Simulation summary

## Sc2TeSe2 in Immm
r2SCAN's bands fitted to HSE06's (with spin-orbit coupling) results
SOC-included HSE06 gap of the input bands: 0.89 eV

## SrNi2Ge in P6_3/mmc
r²SCAN results
electrical resistivity of a square nanowire 8 nm wide at 300 K (r2SCAN, with any SOC correction): 13.8 μΩ-cm
τ_Drude (300 K, r2SCAN, SOC-corrected where applicable): 14.7 fs
phonon contribution to the resistivity at 77 K from Ziman's formula with the r2SCAN functional and any spin-orbit coupling (SOC) correction: 1.97 μΩ-cm
Drude plasma energy at the r2SCAN level, with any correction for the spin-orbit interaction: 5.39 eV
phonon-limited (1/ρ)(dρ/dT) at T = 300 K: 0.356 % per K
resistivity anisotropy ρ_max/ρ_min (r2SCAN, with any spin-orbit correction): 15.59

## La4Bi2O9 in P1
r2SCANh results
formation enthalpy: -2.8 eV atom⁻¹

## Nb3GaC2 in P6_3/mmc
r²SCAN results
bandwidth of hyperbolic dispersion: 0.00 eV
chroma C*: 7
CIE 1976 lightness (L*): 82.2
colour coordinate a*: -1
colour coordinate b*: 7
lowest plasma energy Ep over electric-field directions: 1.99 eV

## HgCd2Te3 in Imm2, (010) surface
r2SCAN+rVV10 results
γ_surf: 0.3 J/m2

## Cu3AsS4 in P-43m
HSE results
electronic part of the relative permittivity (εel): 8.76
lowest optical phonon frequency at Γ: 65 cm-1
ω_max(Γ) with LO–TO splitting: 373 cm-1

## SrCoF5 in P2_1/c
r2SCAN+U results
maximum local moment m_max: 3.11 μ_B
magnetization: 0.00 T
magnetic energy difference ΔE = E_other − EFM (lowest-energy other order): -30 meV per magnetic atom

## Nd5GaTe4 in I4/m
Meep, on r2SCAN+rVV10 results
wire-grid polarisation extinction ratio for 365 nm light: 16.3 dB
transmittance of the wire-grid polariser at a wavelength of 365 nm: 71 %

## YbSe2 in P4/nmm
r²SCAN results
formation enthalpy: -1.6 eV atom⁻¹

## La3Pt2 in R-3
r²SCAN results
shear modulus μ: 12 GPa
E: 35 GPa

## delafossite copper(I) gallium oxide in R-3m
r²SCAN results
lattice thermal conductivity along the most conductive direction at 300 K (BTE, r2SCAN): 43.79 W/(m K)

## corundum-type diindium trisulfide
AMSET without the carriers' screening of phonons (r2SCAN's bands fitted to HSE06's, with spin-orbit coupling) results
fraction of hole scattering due to polar phonons in the pure crystal at 600 K: 99 %
best-to-worst-axis S²σ ratio at 600 K from AMSET, at the hole concentration that maximises the best-axis S²σ: 2.0
peak thermoelectric power factor (PF) for holes along the most favorable axis calculated with AMSET at 600 K: 16.3 μW/(cm K²)
p-type conductivity at p = 10¹⁹ cm⁻³ and 600 K (AMSET): 7 S/cm
hole mobility at p = 10¹⁹ cm⁻³ and 600 K (AMSET): 5 cm²/(V s)

## K2Nb3Cl9 in C2/m
a calculation of effective masses (r2SCAN on HSE06's structure, without spin-orbit coupling) results
electron DOS mass: 21.27 mₑ
density of states effective mass of holes mdh: 8.61 mₑ
⟨mh*⟩: 13.53 mₑ
closest approach in energy of the next band to the lowest conduction band in the vicinity of the CBM: 0.00 eV
effective electron mass mn* in the direction of lowest mass: 25.71 mₑ
largest principal value of the conduction-band effective mass tensor: 40.14 mₑ

## MgGa2GeN4 in Pmn2_1
HSE results
calculated band gap: 3.6 eV

## MgFe2O4 in Fd-3m, (331) surface
r²SCAN results
remark: may be polar
γ_surf: 1.4 J/m2

## Ba2ZnGe2O7 in P-421m, (101) surface
r²SCAN results
ionization energy: 5.5 eV